With r2SCAN+rVV10, we obtain for a cluster of 6 Fe atoms on the clean W termination of WC(0001) (lowest flat-lying form) a minimum Fe–Fe distance within the cluster of 2.69 Å, a d_min(W_surf) of 2.50 Å, a Σq_Bader over the cluster atoms of -0.50 e, a net Hirshfeld spin moment of the cluster of 0.3 Bohr magnetons and a cluster/support interaction energy with the isolated cluster kept at its adsorbed geometry (positive for attraction) of 18.22 eV.
Calculations on the band of the Si-O stretch of OH bonded to Si (mixed with the bend of OH bonded to Si; motion of the slab's own bonds; the lower in wavenumber of 2 such; 2 modes per cell) at the reacting site before the step O-H* + Hf(NMe2)4 → O-Hf(NMe2)3* + HNMe2 on Si0.5Ge0.5(100), with OH on each dimer's Si and H on its Ge, on alternate sides of the row (1.2 nm² cell) with PBEsol (remark: one random arrangement of the alloy) yield a harmonic band position averaged over modes with intensities as weights of 776 cm^-1.
With r2SCAN+rVV10, we obtain for XeF2 adsorbed on fluorinated bixbyite Y2O3(111), with 3.1 bridging F per nm² (coverage 0.52 per nm², intact) (remark: at best metastable, as a reacted form is lower in r2SCAN+rVV10) a net charge of the adsorbed species by Bader partitioning of -0.06 e and a ΔE_vac on adsorption of -0.03 eV.
With RPBE, we obtain for Cu at the coincidence interface of Mo(110) with N-terminated wurtzite AlN(000-1) (one solute atom per 0.84 nm², matched at 6:5 surface cells, rotated by 19.5°, AlN strained by 1.4% and -0.6%) (remark: not checked against measurements; an idealized interface, with no sites tried inside the AlN) an energy change on moving the solute from a substitutional site in bulk Mo to the most stable segregation site of -0.86 eV.
Calculations on an In atom (bonded to 5 O; 3.78 Å from the defect) at interstitial H (charge +1; as a hydroxyl; nearest metals Zn at 2.4 Å, Ga at 2.5 Å, In at 2.7 Å, Zn at 2.8 Å and Zn at 2.9 Å) in amorphous In-Ga-Zn-O (In:Ga:Zn = 1:2:1) with r2SCAN (remark: such values missed their lab check, which had only other elements; a learned potential made the glass) yield a ¹¹⁵In quadrupolar coupling constant C_Q of 297 MHz and an EFG tensor asymmetry of 0.62.
With rev-vdW-DF2, we obtain for an ordered monolayer of the phosphonic acid C12H24F3O3P (R-PO(OH)2 → RPO3H* + H*, R = 12,12,12-trifluorododecyl, H* on a surface anion) on bare TiO₂(110) in the rutile structure (3.49 molecules per nm², 2 per cell) (remark: this kind of calculation missed its lab check; sensitive to the slab's thickness; such tilts were far too large; protons moved, so the layer isn't quite the equation's product) a mean chain tilt from the substrate normal of 50.5 deg.
With RPBE ΔSCF on r2SCAN+rVV10 geometries, we obtain for a C atom (bonded to H and 2 C, and to Pd of the surface; one of 3 alike) of intact adsorbed pyridine on Pd(111) (clean surface) (coverage 0.95 per nm²) (remark: its lab check passed, but had no case like this) a BE(C 1s) relative to the Fermi edge with single-line experimental calibration of 284.23 eV.
With RPBE//rev-vdW-DF2, we obtain for the reaction Mo((CH3)3CN)2(N(CH3)2)2* → Mo((CH3)3CN)2(N(CH3)2)* + N(CH3)2* on Mo(110) precovered with 2.3 (CH3)3CN per nm² (1.75 nm² cell) (remark: the reactant is unbound in this method, so this means little) an energy barrier for the surface reaction from the adsorbed initial state of 0.66 eV.
With PBEsol ΔSCF on r2SCAN+rVV10 geometries, we obtain for a surface F atom (bonded to Al; 0.1 Å below the adsorbate-free surface's top heavy atom; one of 3 alike) beside intact adsorbed HBr on AlN(0001) with 0.75 F per top-layer Al atom (coverage 1.00 per nm²) (remark: its lab check passed, but had no case like this; the slab has an unscreened polarization field; the slab's own field lowers the top's lines by roughly 0.55 eV against the substrate's; at best metastable, as a reacted form is lower; a bond of the surface opens) a F 1s core ionization energy (relative to the vacuum level of the surface with no adsorbate, calibrated using one experimental peak) of 690.30 eV.
With LAK on r2SCAN geometries, we obtain for an O atom (bonded to 2 Ga and 1 Zn; 3.02 Å from the defect) at an O vacancy holding one H (charge +1; as H on metal; the missing O was bonded to 1 Ga and 2 Zn; nearest metals Ga at 1.7 Å, Zn at 1.9 Å, Zn at 2.1 Å, Ga at 3.2 Å and Zn at 3.2 Å) in amorphous Ga-Zn oxide (Ga:Zn = 1:5) (remark: such values missed their lab check; a learned potential made the glass) a ¹⁷O quadrupole coupling constant (C_Q) of 4.07 MHz.
With ωB97M-V/C-PCM//B3LYP-D4, we obtain for breaking of the Ge-O bond of Ge(OH)F₂-OSiH₃ by a H₂O₂ molecule whose O-O bond stays intact, in aqueous solution, a cluster model of SiGe's oxide (3 further explicit waters, etchant at 1 mol/L, associative path) (remark: this method missed its lab check; in ωB97M-V/SMD it lies below a neighboring minimum, so is no barrier from that side) a ΔG of TS2 vs. separated reactants (H transfer, 25 °C) of 11.2 kJ/mol.
Calculations on the band of the scissor of GeH2 bonded to Ge (mixed with the scissor of GeH2 bonded to two Ge; one mode per cell) at the reacting site after the step Ge2H6(g) → Ge2H5* + H* (at neighbouring atoms of two dimers in one row (bare Si and bare Ge)) on clean Si(001)-2×1 (2.4 nm² cell) with rev-vdW-DF2 (remark: the product may have lower forms) yield a harmonic normal-mode frequency of 800 cm^-1.